Q: What does HSE06 ΔSCF on r2SCAN+rVV10 geometries give for a Si atom (in a molecule with no bond to the surface; bonded to 3 O and C) of intact adsorbed (3-aminopropyl)triethoxysilane on β-Si3N4(0001) surface with 6.0 NH2 and 6.0 NH groups per nm² (surface coverage 0.67 nm⁻²) (remark: its lab check passed, but had no case like this)?
A: The Si 2p3/2 binding energy (referenced to the vacuum level of the adsorbate-free surface, calibrated to one measured line) is 106.31 eV and the XPS chemical shift of Si 2p3/2 from the substrate component is 1.63 eV.

Q: What does r2SCAN give for a Zn atom (bonded to 4 O; 2.83 Å from the defect) at an O vacancy with one H 2.1 Å away (charge -1; as H on metal; the missing O was bonded to 1 Ga and 3 Zn; the metals nearest to the vacant site are Ga at 1.5 Å, Zn at 1.7 Å, Zn at 1.8 Å, Zn at 2.0 Å and Zn at 3.3 Å) in amorphous oxide with a metal composition of In:Ga:Zn = 1:1:2 (remark: such values missed their lab check; a learned potential made the glass; it may ionize in a larger cell; metals trap two of the electrons, and in HSE06 such forms are almost never as stable as charge +1)?
A: The ⁶⁷Zn NMR quadrupolar coupling parameter C_Q is 21.4 MHz and the electric-field-gradient (EFG) asymmetry η is 0.68.

Task: estimate the rev-vdW-DF2 result for the band of the antisymmetric C-H stretch of CH3 bonded to O (6 modes per cell) at the reacting site after the step O-H* + Si(nPr)(OMe)3 → O-Si(OMe)3* + C3H8 on amorphous SiO2 surface with 4.1 OH groups per nm² (1.5 nm² supercell) (remark: one small patch, and a learned potential made the glass; the product may have lower forms).
Answer: average length of the stretching bonds 1.101 angstrom

Task: estimate the r2SCAN result for an O atom (bonded to 3 In; 2.98 Å from the defect) at interstitial H (charge +1; as a hydroxyl; nearest metals In at 2.6 Å, Zn at 2.6 Å, In at 2.7 Å, In at 2.7 Å and In at 3.0 Å) in amorphous indium-zinc oxide (2:1 In:Zn) (remark: such values missed their lab check; a learned potential made the glass; includes a lasting rearrangement of the glass).
Answer: ¹⁷O quadrupolar coupling constant C_Q 3.85 MHz and electric-field-gradient (EFG) asymmetry η 0.57

Q: What does ωB97M-V//ωB97X-D3(BJ) give for the gas-phase silylation Pt(MeCp)(CH3)3 + Si2Cl6 → Pt(SiCl3)(MeCp)(CH3)2 + SiCl3CH3 (remark: not checked against measurements; part of the path wasn't followed, so the barrier may be higher; a far lower saddle may exist)?
A: The H(TS) − H(separated reactants) at 298 K on the singlet (S = 0) surface is 190.7 kJ mol⁻¹.

Task: estimate the binary-encounter-Bethe (BEB) theory on G0W0 levels//ωB97X-D3(BJ) result for gaseous Ti(SH)4 (name: tetrakis(sulfanyl)titanium) (remark: not checked against measurements).
Answer: maximum of the total ionization cross section σ_ion(E) for electron collisions 20.7 Å² and position of the maximum in the electron ionisation cross-section 62 eV

Q: What does harmonic transition-state theory on r2SCAN+rVV10//rev-vdW-DF2 give for the reaction Ir(MeCp)(chd)* → Ir(MeCp)* + chd* on Ir(111) precovered with 1.2 (MeCp) per nm² (1.61 nm² cell, chd: 1,3-cyclohexadiene) (remark: the same calculation in rev-vdW-DF2 missed its lab check on clean surfaces' barriers; the path may rise further; any barrier to entering the layer is left out; only an estimate, as no saddle converged; may be too fast, as any rise to the separated fragments isn't counted)?
A: The log₁₀ of the reaction probability per gas-surface collision at 300 °C, without blocking by the layer is -3.0.

Q: What does LAK give for La3Rh4Ge4 (Immm) (structure optimized with r2SCAN, axes chosen so that c > b > a)?
A: The areal ballistic conductance for transport normal to the (001) plane is 0.179 ×10¹⁵ S/m², the areal ballistic conductance for transport normal to the (100) plane is 0.378 ×10¹⁵ S/m², the areal ballistic conductance for transport normal to the (010) plane is 0.352 ×10¹⁵ S/m², the areal ballistic conductance for transport normal to the (110) plane is 0.361 ×10¹⁵ S/m², the areal ballistic conductance for transport normal to the (101) plane is 0.377 ×10¹⁵ S/m² and the areal ballistic conductance for transport normal to the (011) plane is 0.349 ×10¹⁵ S/m².

Task: estimate the PBEsol on HSE06 geometries result for Li on Al's site next to O on N's site in wurtzite AlN (P63mc) (charge 0, spin 1/2, about Cs symmetry, nucleus: N with 3 Al at 1.82 to 1.85 Å and 1 Li at 1.92 Å, 3.31 Å from the atom with the most spin, mean of 2 alike) (remark: the sign means little, as η is near 1).
Answer: ¹⁴N quadrupole coupling constant e²qQ/h -0.46 MHz

Task: estimate the r2SCAN result for an O atom (bonded to 2 Ga and 1 Zn; 2.23 Å from the defect) at interstitial H (charge +1; as a hydroxyl; nearest metals Ga at 2.4 Å, Zn at 2.7 Å, In at 2.7 Å, Ga at 2.8 Å and In at 3.2 Å) in amorphous In-Ga-Zn oxide (In:Ga:Zn = 3:2:1) (remark: such values missed their lab check; a learned potential made the glass).
Answer: ¹⁷O quadrupolar coupling constant C_Q 5.93 MHz and electric-field-gradient (EFG) asymmetry η 0.18

Q: What does r2SCAN give for an O atom (bonded to 3 Ga; 2.70 Å from the defect) at an O vacancy (charge 0; the missing O was bonded to 3 Ga; nearest metals Ga at 1.6 Å, Ga at 1.7 Å, Ga at 1.8 Å, Ga at 3.2 Å and Ga at 3.4 Å) in amorphous Ga2O3 (remark: not checked against measurements; a learned potential made the glass; with the core hole its sign may differ)?
A: The ΔE_B(O 1s, initial state) with respect to the pristine-film O average is -0.14 eV and the O 1s BE shift (initial state only, same atom, defective minus pristine) is -0.02 eV.

Task: estimate the HSE06-D3(BJ)//r2SCAN+rVV10 result for the reaction Hf* + 4 F* + 2 HI(g) → Hf vacancy + HfF2I2(g) + 2 HF(g) at a top Hf atom (originally bonded to 6 F) on amorphous form of HfOF2 (surface unit cell of 1.39 nm²) (remark: r2SCAN+rVV10 missed its lab check on which materials etch; one site of one small amorphous model).
Answer: ΔE_rxn per atom removed (overall reaction) 2.99 eV

Task: estimate the HSE06 on r2SCAN+rVV10 geometries result for wurtzite GaN with Li on 8.33% of the cation sites and Zr on 16.7% of the cation sites (stress-free, one quasi-random Ga36Zr8Li4N48 cell, lowest unconstrained path found for polarization reversal in 48 formula units) (remark: not checked against measurements).
Answer: ΔE_sw (switching barrier) 73.3 meV per formula unit

Q: What does RPBE at r2SCAN's lattice give for the complex formed by yttrium substituting for germanium and phosphorus substituting for germanium in quartz-type GeO2 (charge 0, C1 symmetry, local vibrational mode: the 3rd highest of 9, mainly a stretch of O-P) (remark: its lab check passed, but had no case like this; may lie within the host's longitudinal optical band)?
A: The ω_harm is 975 cm⁻¹.

Task: estimate the HSE06 result for vanadium (V, which isn't a vacancy) on As's site in As2Se3 (C2/m) (on the 4i site with 6 Se neighbours at a mean 2.68 Å) (remark: less sure for a partly filled d or f shell; this method missed its lab check).
Answer: (0/-) acceptor level above the valence band 0.74 eV and (0/-) acceptor level below the conduction band 0.28 eV

Task: estimate the r2SCAN result for 30° Shockley partial dislocation with an Na interstitial in C (Fd-3m) (Burgers vector 1/6⟨112⟩, line along ⟨110⟩, glide plane (111), core structure: glide set, with its core atoms paired along the line, one defect per 10.1 Å of line).
Answer: distance between Na and its closest neighboring atom at the core, charge +1 1.91 angstrom, net atomic charge of Na at the dislocation core from Löwdin population analysis, charge state +1 0.85 e, core-centre distance of the minimum-energy site, charge +1 0.1 angstrom and excess Voronoi volume, in the undecorated dislocation core, of the lowest-energy site for defect charge +1 7.5 %

Q: What does r2SCAN give for an O atom (bonded to 4 In; 3.37 Å from the defect) at an O vacancy with one H 2.6 Å away (charge -1; as H on metal; the missing O was bonded to 2 In and 1 Ga; the metals nearest to the vacant site are In at 1.4 Å, In at 1.9 Å, Ga at 2.2 Å, In at 3.4 Å and In at 3.4 Å) in amorphous indium-gallium oxide (2:1 In:Ga) (remark: not checked against measurements; a learned potential made the glass; metals trap two of the electrons, and in HSE06 such forms are almost never as stable as charge +1; without the cell's charged background, about 0.2 eV higher per unit of positive charge; with the core hole its sign may differ)?
A: The ΔE_B(O 1s, initial state) with respect to the pristine-film O average is -0.20 eV and the O 1s BE shift (initial state only, same atom, defective minus pristine) is 0.02 eV.

Task: estimate the ωB97M-V/SMD//B3LYP-D4 result for the aqueous Ge(OH)-OGeOH + F⁻ reaction (Ge–O cleavage, GeO cluster model) (3 additional explicit water molecules, 1 M etchant, associative mechanism) (remark: this method missed its lab check; the change with temperature is unreliable; counts from a minimum that may not be reached).
Answer: Δ‡G at 80 °C (greatest increase from the reactants or any preceding local minimum, counting those off the path) 63.3 kJ mol⁻¹ and per-bond log10 TST rate (rate in s⁻¹) for 1 M etchant at T = 80 °C 3.5

Q: What does RPBE//rev-vdW-DF2 give for CH4* → CH3* + H* on Al/Co-terminated CoAl(110) with 6.6 preadsorbed Al(CH3) per nm² (0.91 nm² surface supercell) (remark: the barrier may be too high, as the path starts above the reactants' lowest state)?
A: The reaction barrier measured from the adsorbed reactant is 2.11 eV, the saddle-point energy with respect to the gaseous reactant is 2.15 eV and the E_TS(covered) − E_TS(clean), both relative to the gas phase is 1.17 eV.

Q: What does LAK on r2SCAN geometries give for an O atom (bonded to 3 In and 1 Zn; to 2 In and 2 Zn without the defect; 3.58 Å from the defect) at an O vacancy with one H 4.2 Å away (charge +1; as H on metal; the missing O was bonded to 3 In and 1 Zn; the metals nearest to the vacant site are In at 2.0 Å, In at 2.3 Å, In at 2.5 Å, Zn at 2.6 Å and Zn at 2.6 Å) in amorphous indium-zinc oxide (1:1 In:Zn) (remark: such values missed their lab check; a learned potential made the glass)?
A: The ¹⁷O quadrupolar coupling constant C_Q is -1.17 MHz.

Task: estimate the TASK on r2SCAN geometries result for La-doped cubic SrTiO3 (Pm-3m) with 3.7% of the Sr sites substituted (6.2×10²⁰ cm⁻³) (neutral dopants in a periodic supercell, undoped r2SCAN lattice parameters, without SOC) (remark: the same calculation in HSE06 missed its lab check; forms that distort the whole host were lower).
Answer: electron effective mass from the plasma frequency (undoped host, rigid bands, same n) 0.748 mₑ and unscreened intraband plasma energy ħω_p of the dopant-free host with the Fermi level rigidly shifted to the same electron density 1.07 eV

Task: estimate the harmonic transition-state theory on rev-vdW-DF2 result for the reaction Al(C2H5)2F* → Al(C2H5)2* + F* on Al-terminated NiAl(100) (remark: this method missed its lab check on barriers).
Answer: log₁₀ of the forward rate constant k_f (s⁻¹) at 200 °C 8.9, log₁₀ of the forward rate constant k_f (s⁻¹) at 300 °C 9.7, log₁₀ of the forward rate constant k_f (s⁻¹) at 400 °C 10.2, log10 of the backward rate constant in site⁻¹ s⁻¹ at 300 °C and unit coverages 7.6 and log10 of the reactive uptake coefficient per gas-surface collision at T = 300 °C 0.0

Q: What does ωB97M-V/C-PCM//B3LYP-D4 give for the aqueous cleavage of the Si-Si bond of Si(SiH3)3-SiH3 (a cluster model of silicon) by water (helped by H3PO4) (3 further explicit waters, etchant at 1 mol/L, associative path) (remark: this method missed its lab check; the change with temperature is unreliable)?
A: The per-bond log10 TST rate (rate in s⁻¹) for 1 M etchant at T = 80 °C is -16.6 and the per-bond log10 TST rate (rate in s⁻¹) for 1 M etchant at T = 160 °C is -12.9.

Task: estimate the r2SCAN result for an In atom (with a share of the trapped electrons; neighbours O at 2.05, 2.13 and 2.23 Å; nearest metal Zn at 2.63 Å; 3.57 Å from the defect) at interstitial H (charge -1; as a hydroxyl; nearest metals Zn at 2.5 Å, In at 2.8 Å, Zn at 2.9 Å, Zn at 3.1 Å and In at 3.1 Å) in amorphous indium-zinc oxide (1:2 In:Zn) (remark: not checked against measurements; a learned potential made the glass; it may ionize in a larger cell; metals trap two of the electrons, and in HSE06 such forms are almost never as stable as charge +1; without the cell's charged background, about 0.2 eV higher per unit of positive charge; with the core hole its sign may differ).
Answer: ΔE_B(In 1s, initial state) with respect to the pristine-film In average 0.04 eV and In 1s BE shift (initial state only, same atom, defective minus pristine) 0.42 eV

Q: What does HSE06 ΔSCF give for an O atom (bonded to 2 Ga at 1.81 to 1.88 Å and 1 Zn at 1.93 Å; 3.2 Å from the defect's centre; 5.6 Å into the amorphous InGa3Zn2O8 from the other interface) at an O vacancy with added N (charge -1; 6.2 Å into the amorphous InGa3Zn2O8 from the interface) in a stack of a-HfO2-coated a-InGa3Zn2O8 (remark: atoms' shifts narrowly missed their lab check; one small model of the interface; includes a wider rearrangement of the stack)?
A: The O 1s CLS vs. the same atom with the defect absent is -0.37 eV.

Task: estimate the LAK on r2SCAN geometries result for Cl-substituted cubic ZnS (F-43m) ([Cl] = 1.6×10²¹ cm⁻³, 6.25% of S sites) (neutral dopants in a periodic supercell, undoped r2SCAN lattice parameters, without SOC) (remark: not checked against measurements).
Answer: band-unfolding weight on the Fermi surface 67 %, Cl-projected weight of the band at E_F 6.5 % and pre-doping band weight on the replaced atom at E_F 3.3 %

Q: What does PW6B95-D3(BJ)//ωB97X-D3(BJ) give for the pre-reactive complex for the protonolysis reaction SiBr3OH + H2O → SiBr2(OH)2 + HBr in the gas phase (in the singlet electronic state) (remark: not checked against measurements)?
A: The ΔH(298 K) relative to separated reactants is -30.0 kJ mol⁻¹.

Task: estimate the PBEsol result for the Co impurity on the (0001) surface of Ru (P63/mmc) (Co as a ledge adatom at the close-packed B ledge (triangular riser), line density 1/(8.1 Å), unreconstructed (01-19) vicinal face, terraces of mean width 10.5 Å bounded alternately by A and B ledges) (remark: converged only to about 0.04 eV).
Answer: ΔΦ relative to the clean surface -0.02 eV

Task: estimate the ωB97M-V/SMD//B3LYP-D4 with no outer waters result for the aqueous conversion of [Bi(CH3N5)2(OH)2(H2O)]⁺ (roughly square pyramidal, singlet, ligand bound by 2 ring N, protonated at ring N ×2) to [Bi(CH2N5)(CH3N5)(OH)(H2O)3]⁺ (octahedral, singlet, ligand bound by 2 ring N, protonated at ring N) (balanced by liquid water; ligand, in any protonation state: 5-aminotetrazolate) (remark: not checked against measurements).
Answer: standard free energy change ΔG° at 25 °C 10.1 kJ mol⁻¹

Task: estimate the RPBE//rev-vdW-DF2 result for SiH3 on Si-terminated MnP-type RhSi(011) (cell axes b < a < c) pre-covered with 8.8 Cl/nm² (1.58 nm² surface supercell) (remark: the same calculation in rev-vdW-DF2 missed its lab check on clean surfaces).
Answer: formation energy relative to SiH4(g) and H2(g) 0.11 eV

Q: What does RPBE//rev-vdW-DF2 give for the surface step COOH* → CO* + OH* on Al-terminated ZrAl3(110) with the D0₂₃ structure (remark: not checked against measurements)?
A: The surface reaction energy ΔE, each adsorbate in its own cell is -0.73 eV.

Task: estimate the LAK on r2SCAN geometries result for an O atom (bonded to 1 In and 2 Ga; to 1 In and 3 Ga without the defect; 2.10 Å from the defect) at an O vacancy holding two H (charge 0; as two H on metals; the missing O was bonded to 1 In, 1 Ga and 2 Zn; nearest metals Zn at 1.9 Å, Zn at 2.0 Å, In at 2.2 Å, Ga at 2.3 Å and Ga at 3.6 Å) in amorphous oxide with a metal composition of In:Ga:Zn = 1:4:1 (remark: such values missed their lab check; a learned potential made the glass; includes a lasting rearrangement of the glass).
Answer: ¹⁷O quadrupolar coupling constant C_Q 5.34 MHz